Simulation summary

a-SiO2 with 4.1 F atoms/nm², etch step (*O)SiF3 + NF3(g) → *ONF2 + SiF4(g) (NF3 breaking the last Si-O back bond; once the site has reacted with 1 HF), Si site, reactant r(Si-F) = 1.56, 1.57, 1.57 Å and r(Si-O) = 1.61 Å, rupture of the 1.61 Å bond, A_cell = 1.45 nm² by transition-state theory on RPBE//r2SCAN+rVV10 (remark: r2SCAN+rVV10 missed its lab check on barriers; a lower path may exist; one patch of a glass that a learned potential made; one site of one small amorphous model; the surface is metastable, as it has a lower form) → log10 of the forward rate per vacant site (s⁻¹) from the gas at a reactant partial pressure of 1 Torr and 25 °C -39.8, log10 of the forward rate per vacant site (s⁻¹) from the gas at a reactant partial pressure of 1 Torr and 250 °C -22.1, log10 of the forward rate per vacant site (s⁻¹) from the gas at a reactant partial pressure of 1 Torr and 600 °C -12.4
Si(110) with H termination away from the reaction site, reaction SiCl4(g) → SiCl3* + Cl* (dissociative adsorption) at two top atoms that face each other across a trough (bare Si and bare Si), surface supercell of 1.25 nm² by transition-state theory on rev-vdW-DF2//r2SCAN+rVV10 (remark: r2SCAN+rVV10 missed its lab check on barriers) → log10 of the rate in s⁻¹ per unoccupied site for gas-phase reactant at 1 Torr crossing the barrier at 400 °C 0.9, log10 of the rate in s⁻¹ per unoccupied site for gas-phase reactant at 1 Torr crossing the barrier at 600 °C 1.2, log10 of the rate in s⁻¹ per unoccupied site for gas-phase reactant at 1 Torr crossing the barrier at 800 °C 1.5, log10 of the rate in s⁻¹ per unoccupied site for gas-phase reactant at 1 Torr crossing the barrier at 1000 °C 1.7, log₁₀ of the first-order rate constant for reaction from the adsorbed state, in s⁻¹, at 400 °C 9.6, log₁₀ of the first-order rate constant for reaction from the adsorbed state, in s⁻¹, at 600 °C 10.3
bare Ge(100), with buckled dimers (p(2×2)), reaction NH3 → NH2* + H* (dissociative adsorption), 1.28 nm² cell by transition-state theory on r2SCAN+rVV10 (remark: this method missed its lab check on barriers) → log10 of the rate in s⁻¹ per unoccupied site for gas-phase reactant at 1 Torr crossing the barrier at 300 °C 2.0, log10 of the rate in s⁻¹ per unoccupied site for gas-phase reactant at 1 Torr crossing the barrier at 400 °C 2.0, log₁₀ of the first-order rate constant for reaction from the adsorbed state, in s⁻¹, at 100 °C -2.4, log₁₀ of the first-order rate constant for reaction from the adsorbed state, in s⁻¹, at 200 °C 0.6, log₁₀ of the first-order rate constant for reaction from the adsorbed state, in s⁻¹, at 300 °C 2.6, log₁₀ of the first-order rate constant for reaction from the adsorbed state, in s⁻¹, at 400 °C 4.0
hydroxylated anatase TiO2(001) with 4.7 terminal OH/nm², reaction O-TiF3* + H2O → O-TiF2(OH)* + HF (co-reactant's ligand exchange; following O-H* + TiF4 → O-TiF3* + HF; the grafted Ti is bonded to one O and one OH of the surface), surface supercell of 1.28 nm² by transition-state theory on r2SCAN+rVV10 (remark: this method missed its lab check on barriers; the products lie above the transition state) → log10 of the rate in s⁻¹ per unoccupied site for gas-phase reactant at 1 Torr crossing the barrier at 100 °C 0.6, log10 of the rate in s⁻¹ per unoccupied site for gas-phase reactant at 1 Torr crossing the barrier at 200 °C 0.8, log10 of the rate in s⁻¹ per unoccupied site for gas-phase reactant at 1 Torr crossing the barrier at 300 °C 0.9, log10 of the rate in s⁻¹ per unoccupied site for gas-phase reactant at 1 Torr crossing the barrier at 400 °C 1.0, log₁₀ of the first-order rate constant for reaction from the adsorbed state, in s⁻¹, at 100 °C 2.2, log₁₀ of the first-order rate constant for reaction from the adsorbed state, in s⁻¹, at 200 °C 4.2
Si0.5Ge0.5(100) with Si–OH and Ge–H on each Si–Ge dimer, placed on alternate sides of the dimer row, reaction O-H* + InMe3 → O-InMe2* + CH4 (first ligand exchange), surface supercell of 1.22 nm² by transition-state theory on r2SCAN+rVV10 (remark: this method missed its lab check on barriers; one random arrangement of the alloy) → log10 of the rate in s⁻¹ per unoccupied site for gas-phase reactant at 1 Torr crossing the barrier at 100 °C 3.8, log10 of the rate in s⁻¹ per unoccupied site for gas-phase reactant at 1 Torr crossing the barrier at 200 °C 2.8, log10 of the rate in s⁻¹ per unoccupied site for gas-phase reactant at 1 Torr crossing the barrier at 300 °C 2.2, log10 of the rate in s⁻¹ per unoccupied site for gas-phase reactant at 1 Torr crossing the barrier at 400 °C 1.8, log₁₀ of the first-order rate constant for reaction from the adsorbed state, in s⁻¹, at 100 °C 4.3, log₁₀ of the first-order rate constant for reaction from the adsorbed state, in s⁻¹, at 200 °C 6.1
hydroxylated β-phase Ga2O3(010) surface, with terminal and bridging OH densities of 5.8 and 5.8 nm⁻², reaction O-H* + SiCl4 → O-SiCl3* + HCl (first ligand exchange), simulation cell of area 1.37 nm² by transition-state theory on RPBE//r2SCAN+rVV10 (remark: r2SCAN+rVV10 missed its lab check on barriers; a higher saddle may lie on the way) → log10 of the gas-surface reaction rate per available site (s⁻¹) at a reactant partial pressure of 1 Torr and 100 °C -11.8, log10 of the gas-surface reaction rate per available site (s⁻¹) at a reactant partial pressure of 1 Torr and 200 °C -9.1, log10 of the gas-surface reaction rate per available site (s⁻¹) at a reactant partial pressure of 1 Torr and 300 °C -7.3, log10 of the gas-surface reaction rate per available site (s⁻¹) at a reactant partial pressure of 1 Torr and 400 °C -6.1
H/Ge(001)-(2×1), reaction SnH4(g) + H* → SnH3* + H2(g) (exchange with a surface group; the two bonds swap partners) at a surface Sn atom next to Ge, surface supercell of 2.56 nm² by transition-state theory on ωB97M-V//r2SCAN+rVV10 (remark: not checked against measurements) → log10 of the rate in s⁻¹ per unoccupied site for gas-phase reactant at 1 Torr crossing the barrier at 300 °C -10.2, log10 of the rate in s⁻¹ per unoccupied site for gas-phase reactant at 1 Torr crossing the barrier at 400 °C -8.2, log10 of the rate in s⁻¹ per unoccupied site for gas-phase reactant at 1 Torr crossing the barrier at 500 °C -6.7, log₁₀ of the first-order rate constant for reaction from the adsorbed state, in s⁻¹, at 300 °C -2.9, log₁₀ of the first-order rate constant for reaction from the adsorbed state, in s⁻¹, at 400 °C -0.7, log₁₀ of the first-order rate constant for reaction from the adsorbed state, in s⁻¹, at 500 °C 1.0
bare InAs(110), reaction MeOH → OMe* + H* (dissociative adsorption), 1.57 nm² cell by transition-state theory on HSE06-D3(BJ)//r2SCAN+rVV10 (remark: r2SCAN+rVV10 missed its lab check on barriers) → log10 of the rate in s⁻¹ per unoccupied site for gas-phase reactant at 1 Torr crossing the barrier at 200 °C -5.6, log10 of the rate in s⁻¹ per unoccupied site for gas-phase reactant at 1 Torr crossing the barrier at 300 °C -4.3, log10 of the rate in s⁻¹ per unoccupied site for gas-phase reactant at 1 Torr crossing the barrier at 400 °C -3.3, log₁₀ of the first-order rate constant for reaction from the adsorbed state, in s⁻¹, at 100 °C -8.0, log₁₀ of the first-order rate constant for reaction from the adsorbed state, in s⁻¹, at 200 °C -3.7, log₁₀ of the first-order rate constant for reaction from the adsorbed state, in s⁻¹, at 300 °C -0.9
clean GaN(10-10), with one Mg atom in the nearest like top site that isn't bonded to the site, reaction NH3(g) → NH2* + H* (dissociative adsorption; NH2 goes to the Ga atom and H to the N atom) at two bonded surface atoms (bare Ga and bare N), 1.32 nm² cell by transition-state theory on rev-vdW-DF2//r2SCAN+rVV10 (remark: r2SCAN+rVV10 missed its lab check on barriers) → log10 of the rate in s⁻¹ per unoccupied site for gas-phase reactant at 1 Torr crossing the barrier at 1100 °C 4.7
otherwise clean (110)-oriented AlSb surface, reaction H2(g) + CH3* → H* + CH4(g) (exchange with a surface group; the molecule's H atom bonds to the surface group's C atom, and the rest of the molecule stays on the surface) at a surface Al atom, with an H-terminated Sb neighbour, 1.61 nm² supercell by transition-state theory on RPBE//r2SCAN+rVV10 (remark: not checked against measurements) → log10 of the rate in s⁻¹ per unoccupied site for gas-phase reactant at 1 Torr crossing the barrier at 400 °C -7.5, log10 of the rate in s⁻¹ per unoccupied site for gas-phase reactant at 1 Torr crossing the barrier at 550 °C -5.5, log10 of the rate in s⁻¹ per unoccupied site for gas-phase reactant at 1 Torr crossing the barrier at 700 °C -4.2
β-Si3N4(0001) surface with 6.0 NH2/nm² and 6.0 NH/nm², reaction N-H* + TiF4 → N-TiF3* + HF (first ligand exchange), simulation cell of area 1.50 nm² by transition-state theory on HSE06-D3(BJ)//r2SCAN+rVV10 with a ωB97M-V cluster correction (remark: r2SCAN+rVV10 missed its lab check on barriers; the products lie above the transition state) → log10 of the gas-surface reaction rate per available site (s⁻¹) at a reactant partial pressure of 1 Torr and 300 °C -0.1, log10 of the gas-surface reaction rate per available site (s⁻¹) at a reactant partial pressure of 1 Torr and 400 °C 0.1, log10 of the first-order rate constant in s⁻¹ for barrier crossing from the adsorbed state at 100 °C -4.9, log10 of the first-order rate constant in s⁻¹ for barrier crossing from the adsorbed state at 200 °C -1.0, log10 of the first-order rate constant in s⁻¹ for barrier crossing from the adsorbed state at 300 °C 1.5, log10 of the first-order rate constant in s⁻¹ for barrier crossing from the adsorbed state at 400 °C 3.2
diamond (111) face with all other surface sites capped by H atoms, reaction H(g) + CH3* → CH4(g) (abstraction by a radical) at a surface C atom, with an H-terminated C neighbour, 0.88 nm² supercell by transition-state theory on HSE06-D3(BJ)//r2SCAN+rVV10 (remark: r2SCAN+rVV10 missed its lab check on barriers) → log10 of the rate in s⁻¹ per unoccupied site for gas-phase reactant at 1 Torr crossing the barrier at 700 °C -0.9, log10 of the rate in s⁻¹ per unoccupied site for gas-phase reactant at 1 Torr crossing the barrier at 900 °C 0.2, log10 of the rate in s⁻¹ per unoccupied site for gas-phase reactant at 1 Torr crossing the barrier at 1100 °C 1.0